Calculated properties

formula; system; method; remark; E(-1/-2) − E_V, with E_V of amorphous ZrO2 [eV]
extra O atom at an interstitial site near the amorphous ZrO2/amorphous Al2O3 interface; 0.2 Å into the amorphous Al2O3 from interface 2, bonded to 1 Al + 1 O + 2 Zr at charge 0, bonded to 1 Al + 2 Zr at charge -2; HISS; "one site in one model; a metastable level in HSE06; not converged with the cell's size; the same calculation in HSE06 missed its lab check"; 2.19